Calculated properties

r2SCAN predicts that AlCHf₂ [R3̄m] has a ρλ product along the least favorable axis of 61.1 ×10⁻¹⁶ Ω m².

r2SCAN+U gives Sr2Cu(OH)6 [P21/c] an energy above the convex hull of 0.0 meV atom⁻¹ and a density of 3.98 g/cm³.

r2SCAN gives Au₄Pd₃Y [Immm] a DOS(EF) of 0.35 per eV per atom.

r2SCAN predicts that Au₄In [Imma] has an average QTAIM atomic volume of Au of 19.3 Å³ and an average QTAIM atomic volume of In of 15.6 Å³.

r2SCAN predicts that LaCuSnS3 [P21/m] has an average Bader charge of La of 1.86 e, an average Bader charge of Cu of 0.44 e, an average Bader charge of Sn of 1.14 e and an average Bader charge of S of -1.15 e.

r2SCAN gives AlPdZr [Pnma] a magnetic moment per atom of 0.20 Bohr magnetons per atom.

r2SCAN gives GaLaSiY [Amm2] a volume scaling exponent of the magnetic moment of 2.63 and a bulk modulus B of 68.7 GPa.

r2SCAN predicts that GaPtYb [Pnma] has an average Bader charge of Yb of 1.45 e, an average Bader charge of Pt of -1.65 e and an average Bader charge of Ga of 0.20 e.

r2SCAN gives PdPt₄Rh₃ [I4/mmm] a shear elastic modulus of 96.0 GPa, an elastic modulus of 253 GPa, a Poisson coefficient of 0.32, a density of 16.8 g/cm³, a bulk modulus B of 228 GPa and an A^U of 0.36.

r2SCAN predicts that Fe₄Sb₁₂Y [Im3̄] has a shortest Fe–Sb distance of 2.56 angstrom and a shortest Y–Sb distance of 3.40 angstrom.

r2SCAN predicts that Cr₂O₈PaTl [C2/m] has a magnetic moment per atom of 0.17 Bohr magnetons per atom.

r2SCAN gives MgPd₂Sn₂ [Pmmn] a Pd 4d contribution to N(EF) in states per eV per Pd atom of 0.17, a Sn 5s contribution to N(EF) in states per eV per Sn atom of 0.060 and a Sn 5p contribution to N(EF) in states per eV per Sn atom of 0.38.